DFT results

r2SCAN predicts that neutral Pd$_{Mo}$ in MoPt$_{6}$Pd [P4/mmm] (32-atom simulation cell) has an average outward relaxation of the first-neighbor shell around the defect of 0.033 angstrom and a maximum host-atom displacement Δr$_{max}$ of 0.055 angstrom. r2SCAN gives neutral V$_{Ge}$ in Mn$_{6}$BGe$_{2}$ [P31m] (27-atom simulation cell) an average outward relaxation of the first-neighbor shell around the defect of -0.047 angstrom and a maximum host-atom displacement Δr$_{max}$ of 0.102 angstrom. PBEsol gives neutral V$_{Si}$ (site 3 of 6) in GeSi$_{3}$ [P3m1] (32-atom simulation cell) an average outward relaxation of the first-neighbor shell around the defect of -0.177 angstrom and a maximum host-atom displacement Δr$_{max}$ of 0.559 angstrom. r2SCAN predicts that a neutral Nb-on-W antisite in Nb2WSi3C6 [P3m1] (48-atom cell) has an average outward relaxation of the first-neighbor shell around the defect of 0.069 angstrom and a maximum host-atom displacement Δr$_{max}$ of 0.084 angstrom. r2SCAN predicts that neutral Ti$_{Ga}$ in Ti$_{2}$GaC [R$\bar{3}$m] (28-atom simulation cell) has an average outward relaxation of the first-neighbor shell around the defect of -0.051 angstrom and a maximum host-atom displacement Δr$_{max}$ of 0.135 angstrom. PBEsol predicts that a neutral Ge-on-Ga antisite in Mn4GaGe3 [R3] (32-atom cell) has an average outward relaxation of the first-neighbor shell around the defect of -0.004 angstrom and a maximum host-atom displacement Δr$_{max}$ of 0.038 angstrom. r2SCAN predicts that a neutral C vacancy in Ta4SnC2As [P-6m2] (32-atom cell) has an average outward relaxation of the first-neighbor shell around the defect of -0.058 angstrom and a maximum host-atom displacement Δr$_{max}$ of 0.063 angstrom. r2SCAN gives neutral W$_{Ti}$ in TiW$_{2}$ [I4/mmm] (27-atom simulation cell) an average outward relaxation of the first-neighbor shell around the defect of -0.024 angstrom and a maximum host-atom displacement Δr$_{max}$ of 0.025 angstrom. r2SCAN gives neutral Ni$_{Mg}$ (site 1 of 3) in Mg$_{5}$Ni$_{3}$O$_{8}$ [R$\bar{3}$m] (32-atom simulation cell) an average outward relaxation of the first-neighbor shell around the defect of 0.009 angstrom and a maximum host-atom displacement Δr$_{max}$ of 0.014 angstrom. r2SCAN predicts that neutral V$_{Si}$ (3-fold site) in Y$_{2}$Au$_{2}$Si$_{3}$ [P2$_{1}$/m] (28-atom simulation cell) has an average outward relaxation of the first-neighbor shell around the defect of -0.183 angstrom and a maximum host-atom displacement Δr$_{max}$ of 0.292 angstrom. r2SCAN predicts that neutral V$_{Y}$ in LiYPo$_{2}$ [R$\bar{3}$m] (28-atom simulation cell) has an average outward relaxation of the first-neighbor shell around the defect of -0.057 angstrom and a maximum host-atom displacement Δr$_{max}$ of 0.081 angstrom. r2SCAN predicts that neutral V$_{Zn}$ in CaZnSi [P6$_{3}$/mmc] (54-atom simulation cell) has an average outward relaxation of the first-neighbor shell around the defect of 0.030 angstrom and a maximum host-atom displacement Δr$_{max}$ of 0.117 angstrom. r2SCAN predicts that neutral V$_{La}$ (next to 1 La, 12 Rh and 3 Sr) in SrLa$_{3}$Rh$_{8}$ [R3m] (36-atom simulation cell) has an average outward relaxation of the first-neighbor shell around the defect of -0.043 angstrom and a maximum host-atom displacement Δr$_{max}$ of 0.595 angstrom. HSE06 predicts that neutral V$_{O}$ (site 4 of 4) in Ag$_{3}$MnP$_{2}$O$_{8}$ [P$\bar{1}$] (42-atom simulation cell) has an average outward relaxation of the first-neighbor shell around the defect of 0.044 angstrom and a maximum host-atom displacement Δr$_{max}$ of 1.166 angstrom. r2SCAN+rVV10 predicts that a neutral Sn vacancy (site 3 of 4) in CdSn7O8 [Pmm2] (32-atom cell) has an average outward relaxation of the first-neighbor shell around the defect of 0.238 angstrom and a maximum host-atom displacement Δr$_{max}$ of 0.354 angstrom. r2SCAN gives neutral Sc$_{V}$ in ScV$_{2}$Ga$_{4}$ [I4/mmm] (28-atom simulation cell) (remark: doubtful) an average outward relaxation of the first-neighbor shell around the defect of 0.065 angstrom and a maximum host-atom displacement Δr$_{max}$ of 0.077 angstrom. r2SCAN predicts that neutral V$_{Ag}$ (12-fold site) in SrAg$_{9}$Zn$_{3}$ [P$\bar{1}$] (26-atom simulation cell) has an average outward relaxation of the first-neighbor shell around the defect of -0.043 angstrom and a maximum host-atom displacement Δr$_{max}$ of 0.130 angstrom. r2SCAN predicts that neutral V$_{Zr}$ (site 3 of 3) in Hf$_{2}$Zr$_{5}$C$_{7}$ [R$\bar{3}$m] (42-atom simulation cell) has an average outward relaxation of the first-neighbor shell around the defect of 0.137 angstrom and a maximum host-atom displacement Δr$_{max}$ of 0.143 angstrom. r2SCAN gives neutral V$_{O}$ in cubic CaMn$_{7}$O$_{12}$ (40-atom simulation cell) (remark: not the ground state) an average outward relaxation of the first-neighbor shell around the defect of -0.031 angstrom and a maximum host-atom displacement Δr$_{max}$ of 0.161 angstrom. r2SCAN gives a neutral Cu vacancy (site 9 of 10) in AgCu19 [P-1] (40-atom cell) an average outward relaxation of the first-neighbor shell around the defect of -0.027 angstrom and a maximum host-atom displacement Δr$_{max}$ of 0.052 angstrom. r2SCAN gives neutral V$_{Ca}$ (next to 4 Ca and 11 Ga) in Ca$_{3}$Ga$_{5}$ [P2$_{1}$/m] (32-atom simulation cell) an average outward relaxation of the first-neighbor shell around the defect of -0.036 angstrom and a maximum host-atom displacement Δr$_{max}$ of 0.128 angstrom. r2SCAN predicts that neutral Pb$_{Ca}$ in CaPbTi$_{2}$O$_{6}$ [P4mm] (40-atom simulation cell) (remark: doubtful: the result may have an error that comes from the set-up or the analysis) has an average outward relaxation of the first-neighbor shell around the defect of 0.002 angstrom. r2SCAN predicts that neutral V$_{Hf}$ (site 1 of 3) in Hf$_{5}$ZrRu$_{6}$ [Cmmm] (36-atom simulation cell) has an average outward relaxation of the first-neighbor shell around the defect of 0.063 angstrom and a maximum host-atom displacement Δr$_{max}$ of 0.152 angstrom. r2SCAN gives neutral V$_{Co}$ in Ta$_{2}$CoAl$_{3}$ [P6$_{3}$/mmc] (36-atom simulation cell) an average outward relaxation of the first-neighbor shell around the defect of -0.047 angstrom and a maximum host-atom displacement Δr$_{max}$ of 0.067 angstrom. r2SCAN predicts that neutral Au$_{Zn}$ in Mg$_{3}$Au$_{2}$Zn$_{2}$ [Cmmm] (28-atom simulation cell) has an average outward relaxation of the first-neighbor shell around the defect of 0.029 angstrom and a maximum host-atom displacement Δr$_{max}$ of 0.147 angstrom. r2SCAN gives neutral Ga$_{Pt}$ (next to 2 Ga, 8 Pt and 2 Ti) in TiPt$_{6}$Ga [P4/mmm] (32-atom simulation cell) an average outward relaxation of the first-neighbor shell around the defect of -0.012 angstrom and a maximum host-atom displacement Δr$_{max}$ of 0.185 angstrom. r2SCAN predicts that neutral V$_{Hf}$ in MgSc$_{2}$HfN$_{4}$ [P2/m] (32-atom simulation cell) has an average outward relaxation of the first-neighbor shell around the defect of 0.177 angstrom and a maximum host-atom displacement Δr$_{max}$ of 0.186 angstrom. r2SCAN gives neutral Ag$_{Mg}$ in MgZrAuAg [F$\bar{4}$3m] (32-atom simulation cell) an average outward relaxation of the first-neighbor shell around the defect of 0.042 angstrom and a maximum host-atom displacement Δr$_{max}$ of 0.065 angstrom. r2SCAN predicts that neutral V$_{Ag}$ (next to 11 Ag and 1 Cr) in CrAg$_{8}$ [I4/mmm] (27-atom simulation cell) has an average outward relaxation of the first-neighbor shell around the defect of -0.030 angstrom and a maximum host-atom displacement Δr$_{max}$ of 0.038 angstrom. r2SCAN predicts that a neutral Cd vacancy in Ba2CdTe3 [Pnma] (48-atom cell) has an average outward relaxation of the first-neighbor shell around the defect of -0.227 angstrom and a maximum host-atom displacement Δr$_{max}$ of 0.499 angstrom. r2SCAN predicts that neutral Hg$_{Zn}$ (next to 2 S and 2 Se) in Hg$_{2}$Zn$_{2}$S$_{3}$Se [Pm] (32-atom simulation cell) has an average outward relaxation of the first-neighbor shell around the defect of 0.180 angstrom and a maximum host-atom displacement Δr$_{max}$ of 0.203 angstrom. r2SCAN gives neutral V$_{Mg}$ in MgHf$_{2}$C [P6$_{3}$/mmc] (32-atom simulation cell) an average outward relaxation of the first-neighbor shell around the defect of 0.004 angstrom and a maximum host-atom displacement Δr$_{max}$ of 0.059 angstrom.